First-principles data

crystal  space group  system  theory  remark  result
Na5PF2  P4/mmm  at 9 GPa  PBE+D3(BJ)  doubtful  density of states within about 0.2 eV of the Fermi energy 0.110 states/eV per atom
rhombohedral Ag  R-3m, No. 166  at 8 gigapascals  r²SCAN  -  density of states within about 0.2 eV of the Fermi energy 0.260 states/eV per atom; average electron speed at the Fermi level 13.71 10⁵ m/s
monoclinic In5Sn  C2/m, No. 12  -  GGA-PBE  -  density of states within about 0.2 eV of the Fermi energy 0.495 states/eV per atom
MgZnCu  Imma  -  LDA  -  density of states within about 0.2 eV of the Fermi energy 0.231 states/eV per atom
beta-Nb2N  P-31m, No. 162  +2.4% biaxial strain parallel to (0001)  LDA  -  density of states within about 0.2 eV of the Fermi energy 0.418 states/eV per atom
trigonal In2PbGeO4  P-3m1, No. 164  at 4 gigapascals  LDA  -  density of states within about 0.2 eV of the Fermi energy 0.383 states/eV per atom
orthorhombic CoNiSi2  Pmn2_1, No. 31  -  revTPSS  -  density of states within about 0.2 eV of the Fermi energy 0.344 states/eV per atom
cubic TiCo  Pm-3m, No. 221  -  GGA-PBE  not the ground state  density of states within about 0.2 eV of the Fermi energy 0.865 states/eV per atom; average electron speed at the Fermi level 3.464 10⁵ m/s; largest atomic spin magnetic moment 0.953 Bohr magnetons
Fe2Ni  P-3m1  -1.2% biaxial strain in the (0001) plane  GGA-PBE  -  density of states within about 0.2 eV of the Fermi energy 1.214 states/eV per atom; average electron speed at the Fermi level 2.701 10⁵ m/s; spin polarisation in the vicinity of the Fermi level -64.53 %; largest atomic spin magnetic moment 2.514 Bohr magnetons; average in-plane stress (σxx + σyy)/2 (tensile > 0) -5.213 GPa
monoclinic CoNiGeSi  P2_1, No. 4  uniaxial [100] strain of -2.4%  GGA-PBE  -  density of states within about 0.2 eV of the Fermi energy 0.471 states/eV per atom; E_strained − E_unstrained 4.081 meV/atom; uniaxial stress (tension positive) -4.579 GPa
tetragonal NiIn2  I4/mmm, No. 139  -  GGA-PBE  -  density of states within about 0.2 eV of the Fermi energy 0.562 states/eV per atom
rhombohedral ordered GaSb0.75As0.25  R3m, No. 160  -  GGA-PBE  doubtful  density of states within about 0.2 eV of the Fermi energy 0.034 states/eV per atom